Simulation summary

| Crystal | Symmetry | System | Functional | Remark | Result |
|---|---|---|---|---|---|
| monoclinic (P21/c) HfO2 with Y on 6.25% of the cation sites and compensating vacancies on 1.56% of the O sites | - | clamped to the polar phase's (001) plane at -1% biaxial strain, in its own lowest orientation, one quasi-random Hf30Y2O63 cell | HSE06 on r2SCAN+rVV10 geometries | not checked against measurements | energy relative to the polar Pca21 film -43.8 meV per formula unit |
| α-cristobalite SiO2(101) with 4.9 single silanols per nm² | - | band of the rock of CH3 bonded to C (mixed with the rock of CH2 bonded to C and Ru; the higher in wavenumber of 2 such; one mode per cell) at the reacting site after the step O-H* + Ru(EtCp)(dmpd) → O-Ru(dmpd)* + EtCpH (dmpd = 2,4-dimethylpentadienyl), 1.6 nm² cell | r2SCAN+rVV10 | not checked against measurements; the product may have lower forms | infrared intensity (per cell, field normal to the surface) 18 km/mol |
| clean Ge(001)-2×1, strained by −3.0% in its plane | - | neutral S atom on Ge's site, 1.20 nm² cell | rev-vdW-DF2//r2SCAN+rVV10 | r2SCAN+rVV10 missed its lab check | segregation energy from the ninth atomic layer to the top atomic layer (negative if favourable) -2.61 eV; segregation energy from the ninth atomic layer to the second atomic layer (negative if favourable) -1.58 eV; segregation energy from the ninth atomic layer to the third atomic layer (under a dimer row) (negative if favourable) -1.27 eV; segregation energy from the ninth atomic layer to the fourth atomic layer (between the dimer rows) (negative if favourable) -0.55 eV; segregation energy from the ninth atomic layer to the sixth atomic layer (negative if favourable) -0.14 eV |
| a-GaZnO (Ga:Zn = 1:2) | - | Ga atom (bonded to 4 O; 3.66 Å from the defect) (the lower in coupling of 2 such) at interstitial H (charge -1; as H on metal; nearest metals Ga at 1.6 Å, Ga at 2.4 Å, Zn at 3.0 Å, Zn at 3.2 Å and Zn at 3.3 Å) | r2SCAN | such values missed their lab check; a learned potential made the glass; usually not the lowest form at this charge; includes a lasting rearrangement of the glass | quadrupole coupling C_Q of ⁷¹Ga -7.1 MHz; field-gradient asymmetry η 0.80 |
| AlN(0001) with 0.75 F per top-layer Al atom | - | Zr atom (bonded to 4 Cl, and to 2 F of the surface) of intact adsorbed ZrCl4, at a coverage of 1.00/nm² | r2SCAN on r2SCAN+rVV10 geometries | the slab has an unscreened polarization field; a bond of the surface opens | Bader charge of Zr (ground state) 2.51 e; Bader charge of Zr (with the core hole, counting its charge) 2.46 e; adsorbate's gain of Bader electrons with the core hole (which overstates the charge transfer) 0.22 |
| cubic RuAl | No. 221 | C-O interstitial pair, CsCl structure type, 108 lattice sites, pair separation 3.66 Å, no common host nearest neighbours, C with 2 Al and 4 Ru nearest neighbours, O with 2 Al and 2 Ru | PBEsol on rescaled r2SCAN geometries | not checked against measurements | binding energy (positive if they attract) -0.119 eV |
| β-SiC | - | Cl_C, defect charge +2, spin moment 1 μ_B, phonon-electron scattering not included | PBEsol (partly with r2SCAN force constants) + T-matrix and Boltzmann transport | the same calculation in r2SCAN missed its lab check on dopants that give free carriers; the defect's scattering is probably a little low; leaves out scattering by the defect's spin or reorientation; may not be converged in the phonon mesh; from a small supercell, whose images affect the defect strongly | lattice thermal conductivity at 300 K (1e17 defects/cm³) 481 W/(m K); lattice thermal conductivity at 300 K (1e18 defects/cm³) 468 W/(m K); lattice thermal conductivity at 300 K (1e19 defects/cm³) 388 W/(m K); lattice thermal conductivity at 300 K (1e20 defects/cm³) 226 W/(m K); lattice thermal conductivity at 300 K (1e21 defects/cm³) 105 W/(m K) |
| hexagonal Ti5Si3 | No. 193 | Nb_Ti, most favorable crystallographically distinct site, rich conditions limited only by the pure elements or spontaneous vacancies, no other intermetallics or compounds included | r2SCAN | not checked against measurements | solution energy (Ti-rich, Nb from bulk Nb) 0.22 eV; solution energy (Si-rich, Nb from bulk Nb) -1.09 eV |